First-principles data

crystal	symmetry	system	functional	surface energy σ [J/m2]
Pt2NiAgAl6(11-20) surface	P3m1	6.3 Å thick film	PET-OMat-S (machine-learned potential)	1.22